DFT results

According to RPBE//r²SCAN+rVV10, the reaction OH* + aniline → NHPh* + H2O (surface group's replacement) on m-HfO2(-111) surface with mixed hydroxylation, 2.3 bridging and 2.3 terminal OH per nm² (surface cell area 1.31 nm²) (remark: not checked against measurements) has an adsorption energy before reaction (negative if bound) of -0.39 eV, an energy of reaction between isolated reactants and isolated products of 0.74 eV, a reaction energy from separated reactants to separated products, best site found of 1.00 eV, a reaction energy from separated reactants to adsorbed products, before desorption of 0.27 eV and a desorption energy of the gas-phase product of 0.47 eV.
According to transition-state theory on rev-vdW-DF2//r²SCAN+rVV10, the reaction MoOCl4 → MoOCl3* + Cl* at a full inhibitor layer of 3-hexyne (bound by hexyne → C6H9* + ½ H2; 3.4 per nm²), less one molecule per cell, on clean (110) surface of tungsten (1.48 nm² supercell, gas pressure 10 Pa) (remark: not checked against measurements; from a constrained structure, not a true saddle; its electronic state is in doubt; with estimated vibrations) has a log10(k_−1/s⁻¹) for the reverse step at 400 °C of 12.2.
According to DD-RSH-CAM, a Cl interstitial in cubic boron monoarsenide has a Cl–B nearest-neighbour bond length for charge +1 of 1.72 angstrom, a Cl–B nearest-neighbour bond length for charge 0 of 1.80 angstrom and a Cl–B nearest-neighbour bond length for charge -1 of 1.79 angstrom.
At the DFT-PBEsol level, P42/nmc tetragonal HfO2, Sr on 6.25% of cation sites, compensating O vacancies on 3.12% of O sites (epitaxially strained to the (001) plane of the polar phase at 0% biaxial strain, in its own lowest-energy orientation, single Hf30Sr2O62 SQS) (remark: the same calculation in r2SCAN+rVV10 missed its lab check; the tetragonal cell is distorted, and is tetragonal only on average) shows an orientationally averaged static dielectric constant, clamped cell of 28.4, a static permittivity normal to the film at fixed strain, with its fourfold axis in the film's plane of 30.1, a smallest principal component of the clamped static dielectric tensor of 24.6, an intermediate principal static κ at fixed strain of 29.5 and a maximum principal static dielectric constant, strain-clamped of 31.1.
At the HSE06 ΔSCF on r²SCAN geometries level, a F interstitial adjacent to substitutional Sn on the Si site in α-quartz silicon(IV) oxide (charge -1, atom: Sn with 4 O at 1.95 to 1.99 Å and 1 F at 1.99 Å, part of the defect) (remark: such values missed their lab check, which had only other elements) shows a ΔEB(Sn 3d) relative to Sn_Si (q = 0) of -1.69 eV.
At the r²SCAN on r²SCAN+rVV10 geometries level, a Cl atom (in ClMoO2; bonded to Mo) of the adsorbed product of the step N-H* + MoO2Cl2 → N-MoO2Cl* + HCl on silicon (100) surface (2×1) whose dimers each carry one hydrogen atom and one NH2 group, with all the groups on the same side of the row (at a coverage of 0.85/nm²) (remark: the product may have lower forms) shows a ground-state q_Bader(Cl) of -0.54 e.
According to one-shot HSE06 on r²SCAN+rVV10 orbitals and geometries, a free-standing (110) film of 4 cation layers cut from rutile (P42/mnm) SnO2 (bare) (remark: not checked against measurements; a one-shot gap may be too wide; the k-mesh can miss a band edge) has an Eea relative to the bulk conduction-band edge (mean of both sides) of 6.32 eV.
According to r²SCAN+rVV10//rev-vdW-DF2, Ta(NH3)Br4 adsorbed on N-terminated ε-TaN(10-11) (remark: the same calculation in rev-vdW-DF2 missed its lab check; some starts fell apart, so it may be short-lived) has a formation energy w.r.t. Ta(s) + HBr(g) + NH3(g) + H2(g) of -9.21 eV.